Calculated properties

cubic La2O3 in Ia-3 was studied in DFT-r2SCAN, where its modulus of elasticity in shear equals 43 GPa and its tensile modulus equals 114 GPa.

ordered LiIn0.5Al0.5Te2 in I-4 was studied in r2SCAN+rVV10, where its modulus of elasticity in shear equals 13 GPa and its tensile modulus equals 34 GPa.

BN2 in Pa-3 was studied in DFT-r2SCAN, where its modulus of elasticity in shear equals 204 GPa and its tensile modulus equals 507 GPa.

Within DFT-r2SCAN, Ni2CoSe6 in Pbca is found to have a modulus of elasticity in shear of 54 GPa and a tensile modulus of 132 GPa.

Within DFT-r2SCAN, hollandite-type manganese dioxide is found to have a modulus of elasticity in shear of 53 GPa and a tensile modulus of 141 GPa.

ordered LuFe2Ge0.5Si0.5C in Amm2 was studied in DFT-r2SCAN, where its modulus of elasticity in shear equals 81 GPa and its tensile modulus equals 204 GPa.

MnGaAlTe3Se in P3m1 was studied in r2SCAN+rVV10, where its modulus of elasticity in shear equals 17 GPa and its tensile modulus equals 43 GPa.

Within DFT-r2SCAN, the manganese aluminum silicide MnAlSi in P4/nmm is found to have a modulus of elasticity in shear of 158 GPa and a tensile modulus of 369 GPa.

the iron boride Fe9B in P6_3/mmc was studied in DFT-r2SCAN, where its modulus of elasticity in shear equals 77 GPa and its tensile modulus equals 203 GPa.

Within DFT-r2SCAN, Cu3MgRh2O6 in C2/m is found to have a modulus of elasticity in shear of 43 GPa and a tensile modulus of 118 GPa.

Within r2SCAN+U, the magnesium chromium tungsten oxide Mg2CrWO6 in P1 is found to have a modulus of elasticity in shear of 100 GPa and a tensile modulus of 257 GPa.

the lithium silver fluoride Li2Ag5F12 in P-1 was studied in DFT-r2SCAN, where its modulus of elasticity in shear equals 18 GPa and its tensile modulus equals 47 GPa.

the potassium tin telluride K2SnTe3 in Cmce was studied in DFT-r2SCAN, where its modulus of elasticity in shear equals 9 GPa and its tensile modulus equals 23 GPa.

Within DFT-r2SCAN, ordered HfTe0.5Se0.5 in P-6m2 is found to have a modulus of elasticity in shear of 71 GPa and a tensile modulus of 178 GPa.

copper thiophosphate in Pmn2_1 was studied in DFT-r2SCAN, where its modulus of elasticity in shear equals 39 GPa and its tensile modulus equals 102 GPa.

the cobalt palladium telluride CoPd5Te4 in I222 was studied in DFT-r2SCAN, where its modulus of elasticity in shear equals 30 GPa and its tensile modulus equals 82 GPa.